First-principles data

We ran RPBE//r2SCAN+rVV10 on the reaction O-H* + Ta(OEt)5 → O-Ta(OEt)4* + EtOH (first ligand exchange) on α-cristobalite SiO2(101) surface with 4.9 single silanol groups/nm² (calculated in a cell of 1.63 square nanometers) (remark: r2SCAN+rVV10 missed its lab check on barriers) and found that its activation energy from the adsorbed state is 0.07 eV, its transition-state energy relative to the separated reactants is 0.49 eV and its reverse activation barrier E_a,r with respect to the adsorbed products is 0.56 eV.